compound	symmetry	method	remark	result
Mn31SbO32	Cm, #8	r²SCAN+U	the magnetic order is undecided	magnetic moment 0.08 μB/atom
TaAlB4	P6/mmm	r²SCAN	-	magnetic moment 0.00 μB/atom
Mo2GeB2	I-4m2, #119	r²SCAN	-	magnetic moment 0.00 μB/atom
ordered In0.2Al0.8N (100) surface	P21, #4	r²SCAN	-	γ_surf 2.14 J/m²